First-principles data

When the reaction Ni(CH2CHCH2)Cp(g) + 23 Al(CH3)2Cl(g) → NiAl3(s) + 17/2 AlCp(g) + 23/2 Al(CH3)Cl2(g) + 71/2 H2(g) is calculated with RPBE//rev-vdW-DF2 (remark: this method missed its lab check, putting depositions too far uphill), the ΔE_rxn (electronic) is 27.08 eV, the ΔG_rxn (200 °C, each gas at 1 bar) is 8.18 eV, the ΔG_rxn (300 °C, each gas at 1 bar) is 5.42 eV and the ΔG_rxn (400 °C, each gas at 1 bar) is 2.60 eV.

We ran r2SCAN+rVV10//rev-vdW-DF2 on the reaction 3 Mo(PF3)6(g) + 2 SiH2I2(g) → Mo3Si(s) + SiI4(g) + 18 PF3(g) + 2 H2(g) (remark: this method missed its lab check, putting depositions too far uphill) and found that its ΔE_rxn (electronic) is 11.62 eV, its ΔG_rxn (200 °C, each gas at 1 bar) is -1.91 eV, its ΔG_rxn (300 °C, each gas at 1 bar) is -4.45 eV and its ΔG_rxn (400 °C, each gas at 1 bar) is -6.94 eV.

We ran r2SCAN+rVV10//rev-vdW-DF2 on the reaction Co(acac)2(g) + 2/3 Si3H8(g) → CoSi2(s) + 3 C2H2(g) + 4 CO(g) + 20/3 H2(g) (acac: acetylacetonate) (remark: this method missed its lab check, putting depositions too far uphill) and found that its ΔE_rxn (electronic) is 12.89 eV, its ΔG_rxn (200 °C, each gas at 1 bar) is 3.48 eV, its ΔG_rxn (300 °C, each gas at 1 bar) is 1.84 eV and its ΔG_rxn (400 °C, each gas at 1 bar) is 0.18 eV.

When the reaction Ni(iPr-dad)2(g) + 2/3 Si3H8(g) → NiSi2(s) + iPr-dad(g) + CH3CHCH2(g) + CH2CCH2(g) + 2 HCN(g) + 14/3 H2(g) (iPr-dad: 1,4-diisopropyl-1,4-diazabutadiene) is calculated with optB88-vdW//rev-vdW-DF2 (remark: this method missed its lab check, putting depositions too far uphill), the ΔE_rxn (electronic) is 5.17 eV, the ΔG_rxn (200 °C, each gas at 1 bar) is -1.35 eV, the ΔG_rxn (300 °C, each gas at 1 bar) is -2.51 eV and the ΔG_rxn (400 °C, each gas at 1 bar) is -3.68 eV.

We ran optB88-vdW//rev-vdW-DF2 on the reaction 4 RhAl(s) + RhH(PF3)4(g) → 4 AlF3(s) + 2 Rh2P(s) + RhP2(s) + 1/2 H2(g) (remark: this method missed its lab check, putting depositions too far uphill) and found that its ΔE_rxn (electronic) is -18.78 eV, its ΔG_rxn (200 °C, each gas at 1 bar) is -17.27 eV, its ΔG_rxn (300 °C, each gas at 1 bar) is -16.96 eV and its ΔG_rxn (400 °C, each gas at 1 bar) is -16.65 eV.

When the reaction RuH2(PF3)4(g) + 1/8 chd(g) → Ru(s) + 4 PF3(g) + 3/4 CH4(g) (chd: 1,3-cyclohexadiene) is calculated with RPBE//rev-vdW-DF2 (remark: this method missed its lab check, putting depositions too far uphill), the ΔE_rxn (electronic) is 0.76 eV, the ΔG_rxn (200 °C, each gas at 1 bar) is -2.09 eV, the ΔG_rxn (300 °C, each gas at 1 bar) is -2.65 eV and the ΔG_rxn (400 °C, each gas at 1 bar) is -3.19 eV.

We ran rev-vdW-DF2 on the reaction Rh(acac)(CO)2(g) + 49/4 O3(g) → Rh(s) + 7 CO2(g) + 5/4 H2(g) + 49/4 O2(g) + 9/4 H2O(g) (acac: acetylacetonate) (remark: this method missed its lab check, putting depositions too far uphill) and found that its ΔE_rxn (electronic) is -41.64 eV, its ΔG_rxn (200 °C, each gas at 1 bar) is -47.85 eV, its ΔG_rxn (300 °C, each gas at 1 bar) is -49.14 eV and its ΔG_rxn (400 °C, each gas at 1 bar) is -50.39 eV.

When the reaction IrH(PF3)4(g) → 1/3 Ir2P(s) + 1/3 Ir(s) + 11/3 PF3(g) + HF(g) is calculated with optB88-vdW//rev-vdW-DF2 (remark: this method missed its lab check, putting depositions too far uphill), the ΔE_rxn (electronic) is 2.10 eV, the ΔG_rxn (200 °C, each gas at 1 bar) is -0.83 eV, the ΔG_rxn (300 °C, each gas at 1 bar) is -1.40 eV and the ΔG_rxn (400 °C, each gas at 1 bar) is -1.95 eV.

When the reaction MoOCl4(g) + 2 CH3OH(g) → Mo(s) + 2 HCHO(g) + 1/2 O2(g) + 4 HCl(g) is calculated with RPBE//rev-vdW-DF2 (remark: this method missed its lab check, putting depositions too far uphill), the ΔE_rxn (electronic) is 5.20 eV, the ΔG_rxn (200 °C, each gas at 1 bar) is 2.41 eV, the ΔG_rxn (300 °C, each gas at 1 bar) is 1.94 eV and the ΔG_rxn (400 °C, each gas at 1 bar) is 1.47 eV.

When the reaction CoH(PF3)4(g) + 2 SiH2I2(g) → CoSi(s) + SiI4(g) + 4 PF3(g) + 5/2 H2(g) is calculated with rev-vdW-DF2 (remark: this method missed its lab check, putting depositions too far uphill), the ΔE_rxn (electronic) is 0.70 eV, the ΔG_rxn (200 °C, each gas at 1 bar) is -2.55 eV, the ΔG_rxn (300 °C, each gas at 1 bar) is -3.16 eV and the ΔG_rxn (400 °C, each gas at 1 bar) is -3.76 eV.

We ran RPBE//rev-vdW-DF2 on the reaction 12 TiAl(s) + Al(CH3)2Cl(g) → 13/2 TiAl2(s) + 1/2 TiCl2(s) + 3 TiH2(s) + 2 TiC(s) (remark: this method missed its lab check, putting depositions too far uphill) and found that its ΔE_rxn (electronic) is -4.30 eV, its ΔG_rxn (200 °C, each gas at 1 bar) is -2.92 eV, its ΔG_rxn (300 °C, each gas at 1 bar) is -2.57 eV and its ΔG_rxn (400 °C, each gas at 1 bar) is -2.22 eV.

When the reaction Co(CO)3(NO)(g) + 3/2 Al(CH3)2Cl(g) → CoAl(s) + 1/2 AlCl3(g) + HCN(g) + 4 CO(g) + 2 H2(g) + CH4(g) is calculated with optB88-vdW//rev-vdW-DF2 (remark: this method missed its lab check, putting depositions too far uphill), the ΔE_rxn (electronic) is 2.63 eV, the ΔG_rxn (200 °C, each gas at 1 bar) is -1.38 eV, the ΔG_rxn (300 °C, each gas at 1 bar) is -2.09 eV and the ΔG_rxn (400 °C, each gas at 1 bar) is -2.80 eV.

We ran RPBE//rev-vdW-DF2 on the overall reaction NbI₅(g) + (13/2) SiH₂I₂(g) = NbSi₂(s) + (9/2) SiI₄(g) + (13/2) H₂(g) (remark: this method missed its lab check, putting depositions too far uphill) and found that its ΔE_rxn (electronic) is -1.01 eV, its ΔG_rxn (200 °C, each gas at 1 bar) is -2.31 eV, its ΔG_rxn (300 °C, each gas at 1 bar) is -2.54 eV and its ΔG_rxn (400 °C, each gas at 1 bar) is -2.78 eV.

When the reaction IrCp(CO)2(g) + 29/2 H2O2(g) → Ir(s) + 7 CO2(g) + 17 H2O(g) is calculated with r2SCAN+rVV10//rev-vdW-DF2 (remark: this method missed its lab check, putting depositions too far uphill), the ΔE_rxn (electronic) is -47.99 eV, the ΔG_rxn (200 °C, each gas at 1 bar) is -53.47 eV, the ΔG_rxn (300 °C, each gas at 1 bar) is -54.56 eV and the ΔG_rxn (400 °C, each gas at 1 bar) is -55.62 eV.

We ran r2SCAN+rVV10//rev-vdW-DF2 on the reaction Ru(Me-amd)2(CO)2(g) + SiCl4(g) → RuSi(s) + 2 CH3NCCH2(g) + 1/4 C2H4(g) + 3/2 HCN(g) + 2 CO(g) + 4 HCl(g) + 1/2 NH3(g) (Me-amd: N,N'-dimethylacetamidinate) (remark: this method missed its lab check, putting depositions too far uphill) and found that its ΔE_rxn (electronic) is 10.46 eV, its ΔG_rxn (200 °C, each gas at 1 bar) is 3.67 eV, its ΔG_rxn (300 °C, each gas at 1 bar) is 2.44 eV and its ΔG_rxn (400 °C, each gas at 1 bar) is 1.21 eV.

When the reaction [RuCl2(CO)3]2(g) + 8 SiHCl3(g) → Ru2Si3(s) + 5 SiCl4(g) + 6 CO(g) + 8 HCl(g) is calculated with r2SCAN+rVV10//rev-vdW-DF2 (remark: this method missed its lab check, putting depositions too far uphill), the ΔE_rxn (electronic) is 6.96 eV, the ΔG_rxn (200 °C, each gas at 1 bar) is 0.25 eV, the ΔG_rxn (300 °C, each gas at 1 bar) is -1.02 eV and the ΔG_rxn (400 °C, each gas at 1 bar) is -2.29 eV.

We ran RPBE//rev-vdW-DF2 on the overall reaction MoCl₅(g) + (13/2) SiHCl₃(g) = MoSi₂(s) + (9/2) SiCl₄(g) + (13/2) HCl(g) (remark: this method missed its lab check, putting depositions too far uphill) and found that its ΔE_rxn (electronic) is 0.63 eV, its ΔG_rxn (200 °C, each gas at 1 bar) is -1.09 eV, its ΔG_rxn (300 °C, each gas at 1 bar) is -1.42 eV and its ΔG_rxn (400 °C, each gas at 1 bar) is -1.75 eV.

When the reaction [ScCl3]2(g) → 2 ScCl3(s) is calculated with rev-vdW-DF2 (remark: this method missed its lab check, putting depositions too far uphill), the ΔE_rxn (electronic) is -2.75 eV, the ΔG_rxn (200 °C, each gas at 1 bar) is -1.50 eV, the ΔG_rxn (300 °C, each gas at 1 bar) is -1.25 eV and the ΔG_rxn (400 °C, each gas at 1 bar) is -1.01 eV.

We ran r2SCAN+rVV10//rev-vdW-DF2 on the reaction 1/2 [NiCl2]2(g) + 1/2 SiH2Cl2(g) → Ni(s) + 1/2 SiCl4(g) + HCl(g) (remark: this method missed its lab check, putting depositions too far uphill) and found that its ΔE_rxn (electronic) is -1.35 eV, its ΔG_rxn (200 °C, each gas at 1 bar) is -1.42 eV, its ΔG_rxn (300 °C, each gas at 1 bar) is -1.43 eV and its ΔG_rxn (400 °C, each gas at 1 bar) is -1.44 eV.

We ran r2SCAN+rVV10//rev-vdW-DF2 on the reaction 3 RhCp(CO)2(g) + 8 SiH3Cl(g) → Rh3Si4(s) + 3 CpH(g) + 4 SiCl2(g) + 6 CO(g) + 21/2 H2(g) (remark: this method missed its lab check, putting depositions too far uphill) and found that its ΔE_rxn (electronic) is 5.16 eV, its ΔG_rxn (200 °C, each gas at 1 bar) is -2.97 eV, its ΔG_rxn (300 °C, each gas at 1 bar) is -4.51 eV and its ΔG_rxn (400 °C, each gas at 1 bar) is -6.06 eV.

When the reaction Rh(acac)3(g) + Al(C2H5)3(g) → RhAl(s) + 3 CH3CHO(g) + 6 C2H4(g) + 3 CO(g) (acac: acetylacetonate) is calculated with rev-vdW-DF2 (remark: this method missed its lab check, putting depositions too far uphill), the ΔE_rxn (electronic) is 6.76 eV, the ΔG_rxn (200 °C, each gas at 1 bar) is -1.67 eV, the ΔG_rxn (300 °C, each gas at 1 bar) is -3.24 eV and the ΔG_rxn (400 °C, each gas at 1 bar) is -4.80 eV.

We ran optB88-vdW//rev-vdW-DF2 on the reaction 15 CuAl2(s) + Al(CH3CH(CH2)CH3)3(g) → 4 Al4C3(s) + 15 CuAl(s) + 27/2 H2(g) (remark: this method missed its lab check, putting depositions too far uphill) and found that its ΔE_rxn (electronic) is -2.21 eV, its ΔG_rxn (200 °C, each gas at 1 bar) is -11.07 eV, its ΔG_rxn (300 °C, each gas at 1 bar) is -12.28 eV and its ΔG_rxn (400 °C, each gas at 1 bar) is -13.52 eV.

When the reaction [RhCl(CO)2]2(g) + SiHCl3(g) + 2 H2(g) → Rh2Si(s) + 4 CO(g) + 5 HCl(g) is calculated with RPBE//rev-vdW-DF2 (remark: this method missed its lab check, putting depositions too far uphill), the ΔE_rxn (electronic) is 3.35 eV, the ΔG_rxn (200 °C, each gas at 1 bar) is -0.26 eV, the ΔG_rxn (300 °C, each gas at 1 bar) is -0.96 eV and the ΔG_rxn (400 °C, each gas at 1 bar) is -1.65 eV.

We ran r2SCAN+rVV10//rev-vdW-DF2 on the reaction Cu(P(CH3)3)(acac)(g) + 3 Al(C2H5)3(g) → CuAl2(s) + Al(C2H5)2(acac)(g) + P(CH3)3(g) + 7 C2H4(g) + 7/2 H2(g) (acac: acetylacetonate) (remark: this method missed its lab check, putting depositions too far uphill) and found that its ΔE_rxn (electronic) is 3.94 eV, its ΔG_rxn (200 °C, each gas at 1 bar) is -2.08 eV, its ΔG_rxn (300 °C, each gas at 1 bar) is -3.13 eV and its ΔG_rxn (400 °C, each gas at 1 bar) is -4.16 eV.